First-principles data

At the harmonic transition-state theory on RPBE//rev-vdW-DF2 level, the reaction Ni(tmeda)* → Ni* + tmeda* on Al/Ni-terminated NiAl(110) (tmeda: tetramethylethylenediamine) (remark: DFT didn't follow the whole path) shows a log10(k_f/s⁻¹) at 200 °C of 1.3, a log10(k_f/s⁻¹) at 300 °C of 3.3, a log10(k_f/s⁻¹) at 400 °C of 4.7 and a log10 of the reverse rate coefficient in s⁻¹ per surface site at 300 °C, for unit coverages of the reacting species of 11.1.
At the scalar-relativistic r²SCAN level, a neutral V atom interacting with a neutral Sr atom in vacuum (lowest electronic state found) shows an E_HOMO at R = 0.25 Å of -3.83 eV, an E_HOMO at R = 0.3 Å of -4.61 eV, an E_HOMO at R = 0.35 Å of -3.82 eV, an E_HOMO at R = 0.4 Å of -4.51 eV, an E_HOMO at R = 0.45 Å of -4.27 eV and an E_HOMO at R = 0.5 Å of -3.72 eV.
According to HSE, an Al_Si-Au_Si pair in diamond cubic Si [No. 227] (net spin 2 μB at charge 0 and 1 μB at charge -1) (remark: the spin is unsure; such values missed their lab check) has a PL FWHM (0 K, electron capture, initial charge 0) of 0.11 eV and a PL FWHM (0 K, hole capture, initial charge -1) of 0.10 eV.
At the RPBE//rev-vdW-DF2 level, Ru(C2H5)Cl(CO)3(ads) → RuCl(CO)3(ads) + C2H5(ads) on RuAl(100) with Al termination shows an activation energy (E_a) relative to the adsorbed reactant state of 0.64 eV.
According to GGA-PBEsol, interstitial H at the ⟨100⟩ edge dislocation in W [Im-3m] (Burgers vector ⟨100⟩, line along ⟨011⟩, glide plane (011), one defect per 8.9 Å of line) has a H nearest-neighbour distance at the dislocation core of 1.97 Å, a Löwdin atomic charge of H at the dislocation core of -0.16 e, a separation between the most favourable binding site and the centre of the dislocation core of 1.8 Å and an excess Voronoi volume of its most stable site in the clean dislocation core of 14.2 %.
According to rev-vdW-DF2, CH2C(CH)O adsorbed on Ir(111) has a minimum adsorbate–surface C–Ir distance of 2.07 Å, a length of the longest C-H bond within the adsorbed species of 1.11 Å, a C–C bond length in the adsorbate of 1.51 Å and a r(C–O) within the adsorbate of 1.22 Å.
At the r²SCAN-D4//ωB97X-D3(BJ) level, the gas-phase dissociation HNiPr2 → (CH3)2CHNHCH(CH2)CH3 + H (parent molecule: diisopropylamine) (remark: not checked against measurements) shows a BDE at 0 K of 4.08 eV.
At the rev-vdW-DF2 level, the reaction W((CH3)3CN)2(N(CH3)2)2(g) + 2 SiHCl3(g) + 3 H2(g) → WSi2(s) + 2 CH3C(CH2)CH3(g) + 2 CH3NCH2(g) + 6 HCl(g) + 2 NH3(g) (remark: this method missed its lab check, putting depositions too far uphill) shows an E_elec(products) − E_elec(reactants) of 6.18 eV, a reaction Gibbs energy at 200 °C with all gaseous species at partial pressures of 1 bar of 1.55 eV, a reaction Gibbs energy at 300 °C with all gaseous species at partial pressures of 1 bar of 0.63 eV and a reaction Gibbs energy at 400 °C with all gaseous species at partial pressures of 1 bar of -0.29 eV.
According to ωB97M-V//ωB97X-D3(BJ), the reaction PtCl(CO)⁺(g) → Pt(CO)⁺(g) + Cl(g) (remark: not checked against measurements) has a ΔE_diss(0 K) of 2.29 eV.
According to r²SCAN, an In atom (bonded to 5 O; 3.52 Å from the defect) at an O vacancy holding two H (charge 0; as two H on metals; the missing O was bonded to 4 In; nearest metals In at 1.9 Å, In at 2.4 Å, In at 2.6 Å, In at 3.5 Å and In at 3.6 Å) in amorphous In-Ga-Zn-O (In:Ga:Zn = 2:1:1) (remark: not checked against measurements; a learned potential made the glass; includes a lasting rearrangement of the glass; with the core hole its sign may differ) has an In 1s BE shift (initial state only) vs. mean In BE of the defect-free film of 0.08 eV and a ΔE_B(In 1s, initial state) with respect to the same site in the defect-free cell of 0.07 eV.
At the PBE0-D3(BJ)/SMD//B3LYP-D4 level, acidic B–O hydrolysis by H3O⁺(aq) in borosilicate glass modeled as the B(OH)2–OSi(OH)3 cluster (3 further explicit waters, etchant at 1 mol/L, associative path) (remark: this method missed its lab check; the change with temperature is unreliable; probably too high, as the hydronium must stay beside the bond) shows a base-10 logarithm of the per-bond Eyring rate in s⁻¹ at 80 °C and an etchant concentration of 1 mol L⁻¹ of 0.2 and a base-10 logarithm of the per-bond Eyring rate in s⁻¹ at 160 °C and an etchant concentration of 1 mol L⁻¹ of 0.6.
At the r²SCAN + transition-state theory level, V_O in amorphous In-Ga-O (In:Ga = 1:1 at. ratio) (180-atom sample no. 1) (remark: a learned potential made the glass; not checked against measurements) shows a log D (base 10, D in cm²/s) for the +2 charge state at 100 °C of -19.9, a log D (base 10, D in cm²/s) for the +2 charge state at 200 °C of -16.0, a log D (base 10, D in cm²/s) for the +2 charge state at 300 °C of -13.5 and a log D (base 10, D in cm²/s) for the +2 charge state at 400 °C of -11.8.
According to optB88-vdW//rev-vdW-DF2, the reaction CH3CH2CH2CH* → CH3CH2CH2C* + H* on Si-terminated Mo3Si(110) (remark: not checked against measurements) has a reaction energy with each species adsorbed separately of 0.29 eV.
At the PBEsol ΔSCF on r²SCAN+rVV10 geometries level, an F atom (bonded to 2 Ti of the surface) of reacted F2 (split into 2 × F (on Ti)) on clean anatase-TiO2(101) slab (coverage 0.86 per nm²) (remark: not checked against measurements; other products may be lower) shows a BE(F 1s) − BE(F 1s, F bonded to F in F2 gas) of -6.67 eV.
According to rev-vdW-DF2//r²SCAN+rVV10, the etch step *HfF4 + HCl(g) → *HfF4-Cl + H (on 1 O) (HCl splitting its H-Cl bond) on amorphous HfO2 with 6.7×10¹⁴ F atoms/cm² (at a site where one Hf atom starts bonded to O at 1.96, O at 2.03, O at 2.03, F at 2.16, F at 2.18, F at 2.25, F at 2.43 Å, 1.19 nm² cell) (remark: not checked against measurements; a barrierless path may exist; a higher saddle may lie on the way; one patch of a glass that a learned potential made; one site of one small amorphous model; other bonds change too; the product isn't quite the equation's; the saddle covers only a later part of the step; the saddle covers only part of the step; the saddle may be that of another motion; the surface is metastable, as it has a lower form) has a barrier height for the reverse reaction of 0.53 eV.
At the r²SCAN-D4//ωB97X-D3(BJ) level, the gas-phase ion-pair formation e⁻ + RhMe(CO)2 → Rh(CO)2⁺ + CH3⁻ + e⁻ (remark: not checked against measurements; a ground state's spin is unsure) shows a thermodynamic threshold energy at 0 K of 10.33 eV.
At the r²SCAN level, an O atom (bonded to 2 In, 1 Ga and 1 Zn; 2.92 Å from the defect) at an O vacancy holding one H (charge +1; as H on metal; the missing O was bonded to 1 In, 1 Ga and 1 Zn; nearest metals Ga at 1.9 Å, Zn at 2.3 Å, In at 2.6 Å, Zn at 3.0 Å and In at 3.5 Å) in amorphous In-Ga-Zn-O (In:Ga:Zn = 4:2:3) (remark: such values missed their lab check; a learned potential made the glass; the sign means little, as η is near 1) shows a C_Q(¹⁷O) of -1.82 MHz and an asymmetry parameter η of the electric field gradient tensor of 0.97.
According to r²SCAN, a V_N-H_i pair in wurtzite AlN [No. 186] (charge -2, atom: Al with 1 H at 1.63 Å and 3 N at 1.97 to 2.02 Å, 1.6 Å from the defect) (remark: the vacancy's electrons may be shared out unevenly) has a ground-state Bader charge of Al of 2.26 e and a Δq_Bader(Al) relative to the pristine bulk of -0.14 e.
At the r²SCAN level, an O atom (bonded to 2 In and 1 Ga; 2.62 Å from the defect) at an O vacancy holding two H (charge +2; as one H on metal and a hydroxyl; the missing O was bonded to 3 In and 1 Zn; nearest metals Zn at 1.9 Å, In at 2.0 Å, In at 2.3 Å, In at 2.9 Å and Zn at 3.7 Å) in amorphous In-Ga-Zn-O (In:Ga:Zn = 1:1:2) (remark: such values missed their lab check; a learned potential made the glass) shows a C_Q(¹⁷O) of 5.94 MHz and an asymmetry parameter η of the electric field gradient tensor of 0.44.
According to PBEsol on HSE06 geometries, an O_i-O_i pair in ordered Hf0.5Zr0.5O2 [No. 7] (polar orthorhombic phase, Hf and Zr in alternate (001) planes, charge -1, spin 1/2, about C1 symmetry, nucleus: O with 1 O at 2.01 Å, 2 Zr at 2.06 to 2.10 Å and 1 Hf at 2.31 Å, part of the defect, 2.01 Å from the atom with the most spin) (remark: this charge is never the stable one) has a ¹⁷O isotropic hyperfine coupling constant of -62.3 MHz, an electron–nuclear dipolar coupling constant T for ¹⁷O (A∥ = A_iso + 2T) of -56.5 MHz, a ¹⁷O quadrupole coupling constant of -5.57 MHz and a net spin within the atom's Voronoi cell of 0.357 electrons.
At the ωB97M-V/SMD//B3LYP-D4 with no outer waters level, the aqueous conversion of [Co(C2H3N3)(OH)(H2O)4]²⁺ (octahedral, singlet, ligand bound by 1 ring N, protonated at ring N) to [Co(C2H3N3)(OH)(H2O)4]²⁺ (octahedral, quintet, ligand bound by 1 ring N, protonated at ring N) (ligand, in any protonation state: 1,2,4-triazole) (remark: not checked against measurements) shows a Gibbs energy change under standard-state conditions at 25 °C of 26.1 kJ mol⁻¹.
At the HSE level, an O vacancy near an interface of the HfO2/SiO2/Si(001) stack (0.2 Å into the Si from interface 4, the lower (001) face of Si against SiO2, at a site bonded to 2 Si) (remark: one site in one model; one charge is only metastable; this method missed its lab check) shows an E_t − E_v (-1/-2), Si of 1.30 eV, a depth of the (-1/-2) transition level below the Si conduction band edge of -0.18 eV, a defect level (-1/-2) above E_V of a-HfO2 of 4.52 eV, a conduction band minimum of amorphous HfO2 minus the (-1/-2) charge transition level of 1.04 eV, a defect level (-1/-2) above E_V of a-SiO2 of 5.08 eV and a conduction band minimum of amorphous SiO2 minus the (-1/-2) charge transition level of 2.40 eV.
At the harmonic transition-state theory on rev-vdW-DF2 level, the loss of one H atom from adsorbed SiHBr2 to the Mo(111) surface, leaving SiBr2* and H* (remark: this method missed its lab check on barriers; the path may rise further; only an estimate, as no saddle converged; further bonds break past the saddle) shows a log10(k_f/s⁻¹) at 200 °C of 11.6, a log10(k_f/s⁻¹) at 300 °C of 11.9, a log10(k_f/s⁻¹) at 400 °C of 12.2 and a log10 of the reverse rate coefficient in s⁻¹ per surface site at 300 °C, for unit coverages of the reacting species of 8.1.
At the CCSD(T)//ωB97X-D3(BJ) level, the unimolecular gas-phase decomposition of Ru(CO)(PH3) to Ru(PH3) + CO (remark: not checked against measurements; a ground state's spin is unsure; a species has a lower, rearranged form) shows a BDE at 0 K of 2.05 eV.